Simulation summary

H at an interstitial site in amorphous In-W-Zn oxide (In:W:Zn = 3:1:2 at. ratio), simulation cell of 155 atoms, sample ID 6
functional: r²SCAN
remark: a learned potential made the glass; not checked against measurements; the RPA puts such levels lower in energy
transition level below conduction band (+1/-1, between each charge's most stable site, counting only the hydride at -1): -0.29 eV
transition level below conduction band (+1/-1, between each charge's most stable site): 0.10 eV

Cl on O's site in amorphous InGaZnO4 of low density (4.75 g/cm³), at an O site originally bonded to Zn at 1.95 Å, Zn at 2.00 Å, Zn at 2.05 Å, In at 2.06 Å
functional: HSE06 (relaxed in HSE06)
remark: a learned potential made the glass; not checked against measurements; one site in one model; one of its charges may have a lower form; includes a lasting rearrangement of the glass
transition level below conduction band (+1/-1): -0.21 eV

hydrogen interstitial (H_i) in amorphous In-Si oxide with In:Si = 5:1, simulation cell of 155 atoms, sample ID 4
functional: DD-PBE0
remark: a learned potential made the glass; not checked against measurements
transition level below conduction band (+1/-1, between each charge's most stable site, counting only the hydride at -1): -0.65 eV
transition level below conduction band (+1/-1, between each charge's most stable site): -0.27 eV

CuAu-ordered Ga0.5Al0.5As, germanium incorporated on the aluminum sublattice (Ge_Al), ordered phase of the alloy
functional: DD-RSH-CAM
remark: a lower state may be missing; a charge may not be stable; this method missed its lab check
transition level below conduction band (+1/0): 0.19 eV
transition level below conduction band (0/-1): 0.03 eV

trigonal tellurium, hydrogen on a lattice site (H_Te)
functional: HSE06
remark: an unsure finite-size correction; spin-orbit coupling matters here, and is left out; this method missed its lab check
transition level below conduction band (+1/-1): 0.45 eV

H at an interstitial site in amorphous In-Sn-Zn oxide (In:Sn:Zn = 3:1:2 at. ratio), simulation cell of 145 atoms, sample ID 5
functional: DD-PBE0
remark: a learned potential made the glass; not checked against measurements
transition level below conduction band (+1/-1, between each charge's most stable site, counting only the hydride at -1): -1.05 eV
transition level below conduction band (+1/-1, between each charge's most stable site): -0.61 eV

Cl on O's site in amorphous In-Ga-Zn oxide (In:Ga:Zn = 1:1:2), at an O site originally bonded to Zn at 1.93 Å, Zn at 2.01 Å, In at 2.08 Å, Zn at 2.11 Å
functional: HISS
remark: a learned potential made the glass; not checked against measurements; one site in one model; one of its charges may have a lower form; the ion has left its site, so it's more like an interstitial near a neutral vacancy; includes a lasting rearrangement of the glass
transition level below conduction band (+1/-1): -0.12 eV

interstitial O in amorphous Ga-Zn oxide (Ga:Zn = 5:1), at a site where it rests at charge 0 as a peroxide ion, with O bonded to Ga at 1.98 Å, Zn at 2.02 Å, and O bonded to Ga at 1.89 Å, Zn at 2.06 Å
functional: DD-PBE0
remark: a learned potential made the glass; not checked against measurements, and a related check on crystals missed; one site in one model; includes a lasting rearrangement of the glass
transition level below conduction band (0/-2): 2.11 eV
transition level above valence band (0/-2): 2.60 eV

V_O defect in amorphous In-Zn oxide, In/Zn = 1/1, mean across sites
functional: HISS
remark: a learned potential made the glass; not checked against measurements; leaves out sites that trap nothing, so probably too deep for the whole film; some of its traps are shallow in r2SCAN, and may ionise in a larger cell
transition level below conduction band (+2/0): -0.01 eV
transition level below conduction band (+2/0, after any downhill hop at each charge): -0.18 eV

O at an interstitial site in amorphous In-Ga-Zn oxide (In:Ga:Zn = 2:3:1 at. ratio), site hosting a peroxide anion at net defect charge 0, cation–O distances 2.09 Å (Ga), 2.26 and 2.42 Å (both In) for one atom, 2.18 and 2.28 Å (both In) for the other
functional: HISS
remark: a learned potential made the glass; not checked against measurements, and a related check on crystals missed; one site in one model; includes a lasting rearrangement of the glass
transition level below conduction band (0/-2): 1.79 eV
transition level above valence band (0/-2): 1.99 eV

F_O defect in a-In-Ga-O (In/Ga = 1/5), at the oxygen site whose three bonds to gallium measured 1.84, 1.84 and 1.92 Å before defect formation
functional: HISS
remark: a learned potential made the glass; not checked against measurements; one site in one model; one of its charges may have a lower form; it settled at another place or with other bonds; includes a lasting rearrangement of the glass
transition level below conduction band (+1/-1): -0.30 eV

oxygen interstitial (O_i) in amorphous In-Ga oxide with In:Ga = 3:1, at a site where it rests at charge 0 as a peroxide ion, with O bonded to In at 2.16 Å, In at 2.25 Å, In at 2.45 Å, and O bonded to Ga at 2.01 Å, In at 2.10 Å
functional: HSE06
remark: a learned potential made the glass; not checked against measurements, and a related check on crystals missed; the RPA puts such levels lower in energy; one site in one model
transition level below conduction band (0/-2): 0.58 eV

interstitial H in amorphous In-Ge oxide (In:Ge = 5:1), 155-atom sample no. 4
functional: HSE06
remark: a learned potential made the glass; not checked against measurements; the RPA puts such levels lower in energy
transition level below conduction band (+1/-1, between each charge's most stable site, counting only the hydride at -1): -1.09 eV

oxygen interstitial (O_i) in amorphous In-Zn oxide with In:Zn = 1:2, at a site where it rests at charge 0 as a peroxide ion, with O bonded to Zn at 1.97 Å, Zn at 2.08 Å, and O bonded to In at 2.13 Å, In at 2.23 Å, Zn at 2.42 Å
functional: HISS
remark: a learned potential made the glass; not checked against measurements, and a related check on crystals missed; a single hole may be bound too weakly; one site in one model; includes a lasting rearrangement of the glass
transition level below conduction band (-1/-2): 1.49 eV
transition level above valence band (-1/-2): 1.45 eV

hydrogen interstitial (H_i) in amorphous In-Sc oxide with In:Sc = 5:1, mean across sites
functional: HSE06 (relaxed in HSE06)
remark: a learned potential made the glass; not checked against measurements; the RPA puts such levels lower in energy
transition level below conduction band (+1/-1, counting only the hydride at -1): -0.97 eV

molybdenite (molybdenum(IV) sulfide) in P63/mmc, arsenic interstitial defect (As_i)
functional: HSE06
remark: a lower state may be missing; this method missed its lab check
transition level below conduction band (+1/-1): 0.83 eV

H at an interstitial site in amorphous In-Hf-Zn oxide (In:Hf:Zn = 3:1:2 at. ratio), simulation cell of 145 atoms, sample ID 4
functional: HSE06
remark: a learned potential made the glass; not checked against measurements; the RPA puts such levels lower in energy
transition level below conduction band (+1/-1, between each charge's most stable site, counting only the hydride at -1): -0.51 eV
transition level below conduction band (+1/-1, between each charge's most stable site): -0.38 eV

N_O defect in a-Ga-Zn-O (Ga/Zn = 1/2), site: O, original bonds: O–Ga 1.86 Å, O–Ga 1.88 Å, O–Zn 1.96 Å
functional: DD-PBE0
remark: a learned potential made the glass; not checked against measurements, and a related check on crystals missed; one site in one model
transition level below conduction band (+1/-1): 1.94 eV
transition level above valence band (+1/-1): 2.04 eV

H at an interstitial site in amorphous In-Ga-Sn oxide (In:Ga:Sn = 4:1:1 at. ratio), sample-averaged value
functional: HSE06 (relaxed in HSE06)
remark: a learned potential made the glass; not checked against measurements; the RPA puts such levels lower in energy; some of its traps are shallow in r2SCAN, and may ionise in a larger cell
transition level below conduction band (+1/-1, between each charge's most stable site): -0.78 eV

H substituting for O (H_O) in amorphous In2O3 simulated with 150-atom cells, mean across sites
functional: HSE06 (relaxed in HSE06)
remark: a learned potential made the glass; not checked against measurements; the RPA puts such levels lower in energy; leaves out sites that trap nothing, so probably too deep for the whole film; some of its traps are shallow in r2SCAN, and may ionise in a larger cell
transition level below conduction band (+1/-1): -1.31 eV
transition level below conduction band (+1/-1, after any downhill hop at each charge): -1.46 eV

interstitial H in amorphous In-Si oxide (In:Si = 14:1), 152-atom sample no. 2
functional: DD-PBE0
remark: a learned potential made the glass; not checked against measurements
transition level below conduction band (+1/-1, between each charge's most stable site, counting only the hydride at -1): -1.02 eV
transition level below conduction band (+1/-1, between each charge's most stable site): -0.52 eV

N_O in amorphous In-Ga-Zn-O (In:Ga:Zn = 4:1:1), at the oxygen site whose three bonds to indium measured 2.04, 2.09 and 2.12 Å before defect formation
functional: r²SCAN
remark: a learned potential made the glass; not checked against measurements, and a related check on crystals missed; a single hole may be bound too weakly; one site in one model
transition level below conduction band (+1/0): 0.12 eV
transition level above valence band (+1/0): 1.14 eV

O at an interstitial site in amorphous In-Ga-Zn oxide (In:Ga:Zn = 1:2:1 at. ratio), at a site where it rests at charge 0 as a peroxide ion, with O bonded to Ga at 1.93 Å, Zn at 1.99 Å, and O bonded to Ga at 1.84 Å
functional: DD-PBE0
remark: a learned potential made the glass; not checked against measurements, and a related check on crystals missed; a single hole may be bound too weakly; one site in one model
transition level below conduction band (0/-1): 1.25 eV
transition level below conduction band (-1/-2): 1.98 eV
transition level above valence band (0/-1): 2.69 eV
transition level above valence band (-1/-2): 1.95 eV

one H sitting in an O vacancy of amorphous Sn-Zn oxide having Sn:Zn = 2:1, mean across sites
functional: r²SCAN
remark: a learned potential made the glass; not checked against measurements; the RPA puts such levels lower in energy; some of its traps are shallow in r2SCAN, and may ionise in a larger cell; at some sites another trap is over 1 eV lower
transition level below conduction band (+1/-1): -0.96 eV
transition level below conduction band (+1/-1, after any downhill hop at each charge): -1.17 eV

interstitial O in amorphous In-Zn oxide (In:Zn = 5:1), at a site where it rests at charge 0 as a peroxide ion, with O bonded to In at 2.26 Å, In at 2.33 Å, and O bonded to Zn at 2.06 Å, In at 2.29 Å, In at 2.36 Å
functional: HISS
remark: a learned potential made the glass; not checked against measurements, and a related check on crystals missed; a single hole may be bound too weakly; one site in one model; includes a lasting rearrangement of the glass; a lower form of another sort isn't counted
transition level below conduction band (-1/-2): 1.51 eV
transition level above valence band (-1/-2): 1.13 eV

V_O defect in amorphous In-La oxide, In/La = 5/1, O site with 3 In + 1 La neighbours, averaged over 6 sites
functional: HSE06
remark: a learned potential made the glass; not checked against measurements; the RPA puts such levels lower in energy; some of its traps are shallow in r2SCAN, and may ionise in a larger cell; at some sites another trap is over 1 eV lower
transition level below conduction band (+2/0): -0.40 eV